First-principles data

Calculations on the gas-phase reaction HfCp(NMe2)3 + H2O → Hf(NMe2)3(OH) + CpH with transition-state theory on ωB97M-V//PBE0-D3(BJ) (remark: not checked against measurements; the barrier from the reactants' complex may be much higher) yield a decadic logarithm of the rate per molecule (s⁻¹) at T = 200 °C with 100 Pa of the co-reactant of -6.0, a decadic logarithm of the rate per molecule (s⁻¹) at T = 300 °C with 100 Pa of the co-reactant of -4.5 and a decadic logarithm of the rate per molecule (s⁻¹) at T = 400 °C with 100 Pa of the co-reactant of -3.5. Calculations on the gas-phase reaction TeBr2 + NH3 → TeBr(NH2) + HBr with transition-state theory on CCSD(T)//PBE0-D3(BJ) (remark: not checked against measurements; the barrier from the reactants' complex may be much higher) yield a decadic logarithm of the rate per molecule (s⁻¹) at T = 200 °C with 100 Pa of the co-reactant of -10.1, a decadic logarithm of the rate per molecule (s⁻¹) at T = 300 °C with 100 Pa of the co-reactant of -7.9 and a decadic logarithm of the rate per molecule (s⁻¹) at T = 400 °C with 100 Pa of the co-reactant of -6.4. Calculations on the gas-phase reaction SiH2Me2 + HF → SiHMe2F + H2 with transition-state theory on ωB97M-V//PBE0-D3(BJ) (remark: not checked against measurements; the barrier from the reactants' complex may be much higher) yield a decadic logarithm of the rate per molecule (s⁻¹) at T = 200 °C with 100 Pa of the co-reactant of -9.4, a decadic logarithm of the rate per molecule (s⁻¹) at T = 300 °C with 100 Pa of the co-reactant of -7.2 and a decadic logarithm of the rate per molecule (s⁻¹) at T = 400 °C with 100 Pa of the co-reactant of -5.6. Calculations on the gas-phase reaction Si(OtBu)4 + H2S → Si(OtBu)3(SH) + tBuOH with transition-state theory on PBE0-D3(BJ)//ωB97M-V (remark: not checked against measurements; the barrier from the reactants' complex may be much higher) yield a decadic logarithm of the rate per molecule (s⁻¹) at T = 200 °C with 100 Pa of the co-reactant of -15.8, a decadic logarithm of the rate per molecule (s⁻¹) at T = 300 °C with 100 Pa of the co-reactant of -12.7 and a decadic logarithm of the rate per molecule (s⁻¹) at T = 400 °C with 100 Pa of the co-reactant of -10.5. Calculations on the gas-phase reaction GaF3 + H2S → GaF2(SH) + HF with transition-state theory on r2SCAN-D4//PBE0-D3(BJ) (remark: not checked against measurements; the saddle lies below the separated products; the reactants first form a complex; the barrier from the reactants' complex may be much higher) yield a decadic logarithm of the rate per molecule (s⁻¹) at T = 400 °C with 100 Pa of the co-reactant of 6.6. Calculations on the gas-phase reaction PMe3 + HF → PMe2F + CH4 with transition-state theory on r2SCAN-D4//PBE0-D3(BJ) (remark: not checked against measurements; the barrier from the reactants' complex may be much higher) yield a decadic logarithm of the rate per molecule (s⁻¹) at T = 200 °C with 100 Pa of the co-reactant of -21.4, a decadic logarithm of the rate per molecule (s⁻¹) at T = 300 °C with 100 Pa of the co-reactant of -17.0 and a decadic logarithm of the rate per molecule (s⁻¹) at T = 400 °C with 100 Pa of the co-reactant of -14.0. Calculations on the gas-phase reaction Rh(EtCp)(cod) + NH3 → Rh(NH2)(cod) + EtCpH (cod: 1,5-cyclooctadiene) with transition-state theory on r2SCAN-D4//PBE0-D3(BJ) (remark: not checked against measurements; the saddle lies below the separated products; the barrier from the reactants' complex may be much higher) yield a decadic logarithm of the rate per molecule (s⁻¹) at T = 200 °C with 100 Pa of the co-reactant of -12.6, a decadic logarithm of the rate per molecule (s⁻¹) at T = 300 °C with 100 Pa of the co-reactant of -9.4 and a decadic logarithm of the rate per molecule (s⁻¹) at T = 400 °C with 100 Pa of the co-reactant of -7.6. With transition-state theory on CCSD(T)//ωB97M-V, we obtain for the gas-phase reaction Ir(EtCp)(cod) + NH3 → Ir(NH2)(cod) + EtCpH (cod: 1,5-cyclooctadiene) (remark: not checked against measurements; the saddle lies below the separated products; a species has a lower, rearranged form; the barrier from the reactants' complex may be much higher) a decadic logarithm of the rate per molecule (s⁻¹) at T = 200 °C with 100 Pa of the co-reactant of -16.0, a decadic logarithm of the rate per molecule (s⁻¹) at T = 300 °C with 100 Pa of the co-reactant of -11.5 and a decadic logarithm of the rate per molecule (s⁻¹) at T = 400 °C with 100 Pa of the co-reactant of -9.3. Calculations on the gas-phase reaction V(OtBu)4 + H2O → V(OH)(OtBu)3 + tBuOH with transition-state theory on r2SCAN-D4//PBE0-D3(BJ) (remark: not checked against measurements; the barrier from the reactants' complex may be much higher) yield a decadic logarithm of the rate per molecule (s⁻¹) at T = 200 °C with 100 Pa of the co-reactant of -2.4, a decadic logarithm of the rate per molecule (s⁻¹) at T = 300 °C with 100 Pa of the co-reactant of -1.6 and a decadic logarithm of the rate per molecule (s⁻¹) at T = 400 °C with 100 Pa of the co-reactant of -1.1. With transition-state theory on ωB97M-V//PBE0-D3(BJ), we obtain for the gas-phase reaction NiI2 + H2 → NiHI + HI (remark: not checked against measurements; the saddle lies below the separated products; oxidative addition wasn't searched) a decadic logarithm of the rate per molecule (s⁻¹) at T = 200 °C with 100 Pa of the co-reactant of -7.4, a decadic logarithm of the rate per molecule (s⁻¹) at T = 300 °C with 100 Pa of the co-reactant of -4.9 and a decadic logarithm of the rate per molecule (s⁻¹) at T = 400 °C with 100 Pa of the co-reactant of -3.2. With transition-state theory on r2SCAN-D4//PBE0-D3(BJ), we obtain for the gas-phase reaction Rh(MeCp)(C2H4)2 + H2 → RhH(C2H4)2 + MeCpH (remark: not checked against measurements; the saddle lies below the separated products; oxidative addition wasn't searched) a decadic logarithm of the rate per molecule (s⁻¹) at T = 200 °C with 100 Pa of the co-reactant of -12.2, a decadic logarithm of the rate per molecule (s⁻¹) at T = 300 °C with 100 Pa of the co-reactant of -9.3 and a decadic logarithm of the rate per molecule (s⁻¹) at T = 400 °C with 100 Pa of the co-reactant of -7.4. Calculations on the gas-phase reaction ZrBr4 + H2O → ZrBr3(OH) + HBr with transition-state theory on ωB97M-V//PBE0-D3(BJ) (remark: not checked against measurements; the barrier from the reactants' complex may be much higher) yield a decadic logarithm of the rate per molecule (s⁻¹) at T = 200 °C with 100 Pa of the co-reactant of 1.3, a decadic logarithm of the rate per molecule (s⁻¹) at T = 300 °C with 100 Pa of the co-reactant of 1.7 and a decadic logarithm of the rate per molecule (s⁻¹) at T = 400 °C with 100 Pa of the co-reactant of 2.0.